Computed values

compound & space group & theory & result \\
\hline
AlPO4 & I-4 & r2SCAN shifted to the HSE06 gap & onset of direct absorption at 1 per μm 9.03 eV; computed onset above band gap 1.39 eV; onset of direct absorption at 10 per μm 9.58 eV; direct absorption at 589 nm 0.00 per μm; efficiency of an ideal solar cell 0.5 μm thick by direct absorption 0.0 % \\
Ba$_6$AgAs & #163 & r2SCAN meta-GGA & net moment 0.01 μB/atom \\
Li$_2$HgHfF$_8$ & #82 & r2SCAN shifted to the HSE06 gap & onset of direct absorption at 1 per μm 6.38 eV; computed onset above band gap 0.31 eV; onset of direct absorption at 10 per μm 6.98 eV; direct absorption at 589 nm 0.00 per μm; efficiency of an ideal solar cell 0.5 μm thick by direct absorption 0.0 % \\
BaMgCu$_2$ & #194 & r2SCAN meta-GGA & resistivity times mean free path along worst axis 22.2 ×10⁻¹⁶ Ω m² \\
Nb3NiAl2N & Fd-3m & r2SCAN meta-GGA & interband ε2 (0.5 eV) 75; interband ε2 (0.75 eV) 52; interband ε2 (1 eV) 43; interband ε2 (1.25 eV) 24; interband ε2 (1.5 eV) 31; interband ε2 (2 eV) 20 \\
L12 TiPt$_3$ & - & r2SCAN meta-GGA & mean Bader charge (Ti) 1.70 e; mean Bader charge (Pt) -0.57 e \\
Cs3Hg2PdF9 & P-3m1 & HSE06 hybrid DFT & computed least direct gap 2.87 eV \\
TiVSe$_4$ & #10 & r2SCAN+rVV10 & energy of formation -1.07 eV/atom \\